DFT results

Formula	Symmetry	System	Method	Result
KAgAlF5	Pmmm	+2.25% shear strain between [001] and [100]	r2SCANh	calculated minimum direct band gap 4.892 eV
monoclinic Cd<sub>6</sub>Se<sub>3</sub>TeS<sub>2</sub>	P2	-	GGA-PBEsol	formation energy per atom -0.46 eV atom⁻¹
LaBiSc2O6	P-3m1	-	GGA-PBEsol	conduction-band effective mass 0.51 mₑ
TiAl2	Cmmm	+2.4% uniaxial strain along [100], other dimensions held	PW91	DOS near E<sub>F</sub> (about ±0.2 eV) 0.476 states/eV per atom
cubic Cs<sub>2</sub>AgScCl<sub>6</sub>	Fm-3m	-	GGA-PBE	formation energy per atom -1.84 eV atom⁻¹
orthorhombic W<sub>6</sub>Ag	Fmmm	-	PET-OMAD-S (machine-learned potential)	volume per atom 15.8 Å^3/atom
orthorhombic NaLiMg<sub>2</sub>F<sub>6</sub>	Amm2	under 5 GPa	MS2	hole effective mass (harmonic mean over directions) 2.211 mₑ
W4SSe7	P3m1	-2% biaxial strain in the (0001) plane	PET-OMAD-S+D3(BJ) (machine-learned potential)	volume per atom 18.0 Å^3/atom